| Compound | Space group | Case | Method | Remark | Result |
|---|---|---|---|---|---|
| diamond (C) | - | In at a substitutional site (In_C), spin magnetic moments of 1 and 0 μB in charge states 0 and -1, respectively | HISS | this method missed its lab check | (0/−) CTL above the VBM 1.88 eV; (0/−) CTL below the CBM 4.13 eV |
| substitutional Cl on the O site in amorphous In-Ga-O (In:Ga = 3:1) | - | - | r²SCAN | a learned potential made the glass; not checked against measurements; some sites trap no further electrons; some of its traps are shallow in r2SCAN, and may ionise in a larger cell | standard deviation of the ε(+1/-1) transition level across defect sites 0.46 eV |
| an O dangling bond (backed by one Si) with added F near the interface of SiO2 on Si(001) (model 2) | - | 3.8 Å into the amorphous SiO2 from interface 2 | HISS | one site in one model; its depth differs with its charge; the site was built around H, so may be tight; a lower structure may be missing; the passivant doesn't stay bonded at the defect; the defect moves or rebonds away from this site; not checked against measurements | energy of passivation with F2 molecules as the source or sink of atoms (EF midway between the Si VBM and CBM, negative if exothermic) -2.06 eV; E(products) − E(reactants) for passivation by HF yielding 1/2 H2, with εF at silicon midgap 0.98 eV |
| an As vacancy near the interface of pseudomorphic In0.5Ga0.5P on GaAs(001) | - | 4.9 Å into the GaAs from interface 1, at a site bonded to 4 Ga | HSE06 | one site in one model; the defect moves or rebonds away from this site | net magnetic moment (spin only) in charge state -3 0.00 Bohr magnetons; d(Ga–Ga), shortest across the vacancy in the -3 charge state 2.42 Å |
| CHCCHCHCHO on the (111) surface of platinum | - | - | rev-vdW-DF2 | - | minimum adsorbate–surface C–Pt distance 1.98 Å; minimum adsorbate–surface O–Pt distance 2.16 Å; maximum C-C bond length within the adsorbate 1.50 Å; d_C–O of the adsorbed species 1.28 Å |
| AlOs | Pm-3m | free-standing (110) nanofilm (thickness 0.85 nm), 4-layer slab | RPBE on rescaled r²SCAN geometries | not checked against measurements | excess energy with respect to bulk at 0 K 0.448 eV/atom; excess energy per unit nominal surface area at 0 K 2.21 J/m² |
| amorphous Ga-Zn-O with Ga:Zn = 2:1 | - | O atom (bonded to 2 Ga and 1 Zn; 3.59 Å from the defect) at an O vacancy (charge 0; the missing O was bonded to 2 Ga and 1 Zn; nearest metals Ga at 1.6 Å, Zn at 1.8 Å, Ga at 2.3 Å, Ga at 2.5 Å and Zn at 3.4 Å) | r²SCAN | not checked against measurements; a learned potential made the glass; with the core hole its sign may differ | initial-state ΔBE(O 1s) vs. the O mean in the defect-free film 0.01 eV; O 1s BE shift (initial state only, same atom, defective minus pristine) 0.28 eV |
| the reaction Ir(MeCp)(cod)* → Ir(MeCp)* + cod* on Ir(111) precovered with 5.6 CO per nm² | - | 1.61 nm² cell, cod: 1,5-cyclooctadiene | r²SCAN+rVV10//rev-vdW-DF2 | the same calculation in rev-vdW-DF2 missed its lab check on clean surfaces' barriers; a lower path, on which other bonds change too, may exist; DFT didn't follow the whole path; the clean surface's value is doubtful | transition-state destabilization relative to the clean surface, both energies referenced to the gas (positive = less stable) 0.53 eV |
| wurtzite GaN | P6_3mc | Sn at the Ga position neighboring Li at the Ga position (Sn_Ga–Li_Ga), Cs geometry, charge q = -1 | HSE06 at r²SCAN's lattice | - | average Li–N bond length over 4 bonds to the defect Li 2.027 Å |
| amorphous In-Zn-O with In:Zn = 2:1 | - | O atom (bonded to 3 In; 3.88 Å from the defect) at an O vacancy holding two H (charge +2; as one H on metal and a hydroxyl; the missing O was bonded to 2 In and 2 Zn; nearest metals Zn at 2.2 Å, In at 2.2 Å, Zn at 2.3 Å, In at 2.6 Å and In at 2.9 Å) | HSE06 on r²SCAN geometries | such values missed their lab check; a learned potential made the glass; includes a lasting rearrangement of the glass | nuclear quadrupole coupling constant C_Q of ¹⁷O 3.81 MHz |
| Cl diffusion along the coincidence interface of Cu(111) with O-terminated α-quartz SiO2(0001) | - | matched at 4:1 surface cells, rotated by 0°, SiO2 strained by 2.8% and 2.8% | GGA-PBEsol | the same calculation in r2SCAN missed its lab check; an idealized interface | excess energy of Cl on a substitutional site over the most favorable Cl configuration there 0.10 eV; energy difference between the substitutional Cl–vacancy pair on Cu sites and the most stable state of Cl there 0.00 eV; energy difference between the Cl interstitial or interstitialcy and the most stable state of Cl there 0.23 eV |
| SiHCl3(a) → SiCl3(a) + H(a) on Si-terminated NiSi2(111) predosed to a coverage of 8.7 Cl atoms/nm² | - | cell cross-section 1.15 nm^2 | harmonic transition-state theory on r²SCAN+rVV10//rev-vdW-DF2 | the same calculation in rev-vdW-DF2 missed its lab check on clean surfaces' barriers; the barrier may be too high, as the path starts above the reactants' lowest state; the surface itself rearranges; the layer rearranges into a higher form than its reference, and a lower one may exist; may be too fast, as any rise to the separated fragments isn't counted | log10 of the reactive sticking coefficient at 300 °C, neglecting site blocking by the layer -25.1 |